DFT results

When AgAuNi6In2 (Cm) is calculated with LDA, the DOS within ~0.4 eV of EF is 1.028 states/eV per atom and the alloy formation enthalpy from the P-1 parent compounds AgNi3In and AuNi3In is -3.475 meV/atom.

When Au4Ag7 (P-6m2) is calculated with optB88-vdW, the DOS within ~0.4 eV of EF is 0.283 states/eV per atom.

We ran HSE06+D3(BJ) on tin-site lead (Pb_Sn) (next to 6 S) in SnNbS3Se (P3m1) (sublattice concentration 1/6) and found that its DOS within ~0.4 eV of EF is 0.302 states/eV per atom.

When Ag3AsO4 (P-43n) is calculated with rMS-RPBEl (remark: doubtful: the average over energy may be far from the value at the Fermi level itself, and can even change the other way), the DOS within ~0.4 eV of EF is 0.297 states/eV per atom.

When indium-site cobalt (Co_In) (site 1 of 2) in InSb (Cmcm) (Co doping level: 16.7%) is calculated with LAK (remark: doubtful: the cells may differ in a second way, such as a distortion that only some of them made, so their differences needn't come from the stated change), the DOS within ~0.4 eV of EF is 0.443 states/eV per atom.

We ran HISS on a neutral aluminum-on-niobium antisite (Al_Nb) (14-fold site) in AlRu4Nb3 (P4/mmm) (32-site supercell) and found that its DOS within ~0.4 eV of EF is 0.441 states/eV per atom.

When Co substituting for Fe (next to 1 Al and 13 Fe) in Fe8Al (I4/mmm) (1 in 24) is calculated with r2SCAN+rVV10, the DOS within ~0.4 eV of EF is 0.678 states/eV per atom, the spin polarization near EF is -48.18 %, the total magnetic moment per cell is 60.2 μB and the maximum local spin moment is 2.775 μB.

We ran LDA on Zn9Mg2Ca (C2/m) and found that its DOS within ~0.4 eV of EF is 0.277 states/eV per atom.

We ran rev-vdW-DF2 on GaZn3Sr3 (P-1) and found that its DOS within ~0.4 eV of EF is 0.692 states/eV per atom.

We ran r²SCAN on MoZrN2 (Pnma) and found that its DOS within ~0.4 eV of EF is 0.296 states/eV per atom.

We ran r²SCAN on rhodium-site gold (Au_Rh) in In2Pt5Rh (Pbam) (sublattice concentration 1/4) and found that its DOS within ~0.4 eV of EF is 0.701 states/eV per atom.

We ran PBEsol on a neutral vacant aluminum site (Va_Al) in Al3NiRhIrZr3 (P3) (27-site supercell) and found that its DOS within ~0.4 eV of EF is 0.584 states/eV per atom.

We ran r²SCAN on a neutral vacant titanium site (Va_Ti) in Al5W2Ti (P4/mmm) (32-site supercell) and found that its DOS within ~0.4 eV of EF is 0.480 states/eV per atom.

When a neutral molybdenum-on-tungsten antisite (Mo_W) (site 3 of 3) in Mo4W5Ta (P4/mmm) (40-site supercell) is calculated with r2SCAN+SOC, the DOS within ~0.4 eV of EF is 0.465 states/eV per atom.

We ran r2SCAN+SOC on La8AsTe4S3 (R-3m) and found that its DOS within ~0.4 eV of EF is 0.458 states/eV per atom.

When SnLaZn (I4/mmm) is calculated with SOGGA11 (remark: doubtful), the DOS within ~0.4 eV of EF is 0.515 states/eV per atom.

We ran HISS on a neutral scandium-on-bismuth antisite (Sc_Bi) in Bi2Sc2Rb2Se (I4/mmm) (35-site supercell) (remark: doubtful: the average over energy may be far from the value at the Fermi level itself, and can even change the other way) and found that its DOS within ~0.4 eV of EF is 0.148 states/eV per atom.

When antimony-site bismuth (Bi_Sb) (6-fold site) in V3KSb5 (P6/mmm) (sublattice concentration 1/15) is calculated with OFR2, the DOS within ~0.4 eV of EF is 0.598 states/eV per atom.

We ran AM05 on Ca2MgCu2 (P-3m1) and found that its DOS within ~0.4 eV of EF is 0.680 states/eV per atom.

When ZnPd3La2Ge4 (C222) is calculated with SOGGA11, the DOS within ~0.4 eV of EF is 0.412 states/eV per atom.

When AuMgBa (P-6m2) is calculated with vdW-DF3-opt2, the DOS within ~0.4 eV of EF is 0.753 states/eV per atom.

When sulfur-site carbon (C_S) (site 3 of 4) in 6R-TaS2 (R3m) (sublattice concentration 1/16) is calculated with r2SCAN+D3(BJ)+SOC, the DOS within ~0.4 eV of EF is 0.399 states/eV per atom.

When tantalum-site scandium (Sc_Ta) (site 2 of 2) in MoVTa4C4 (P-1) (sublattice concentration 1/12) is calculated with r²SCAN, the DOS within ~0.4 eV of EF is 0.483 states/eV per atom.

When hafnium-site zirconium (Zr_Hf) (11-fold site) in Al2NbHf3 (P-3m1) (sublattice concentration 1/18) is calculated with PBEsol, the DOS within ~0.4 eV of EF is 0.787 states/eV per atom.